Simulation summary

rev-vdW-DF2 predicts that the band of the rock of CH3 bonded to Si (the highest in wavenumber of 3 such; 3 modes per cell) at the reacting site before the step O-SiMe3* + [AlMe2(OiPr)]2 → O-Al2Me3(OiPr)2* + SiMe4 (earlier: SiMe3(NMe2) binds at O-H and loses NMe2 as HNMe2) on α-cristobalite SiO2(101) with 4.9 single silanols per nm² (1.6 nm² cell) (remark: such values missed their lab check in r2SCAN+rVV10) has an intensity-weighted mean harmonic frequency of 839 cm⁻¹.

rev-vdW-DF2 gives the band of the bend of OH bonded to two Hf (the higher in wavenumber of 2 such; 2 modes per cell) at the reacting site before the step O-H* + MoF6 → O-MoF5* + HF on hydroxylated monoclinic HfO2(-111), with 2.3 terminal OH and 2.3 bridging OH per nm² (1.3 nm² cell) (remark: such values missed their lab check in r2SCAN+rVV10; other bonds also changed, which the equation doesn't show) an intensity-weighted mean harmonic frequency of 1074 cm⁻¹.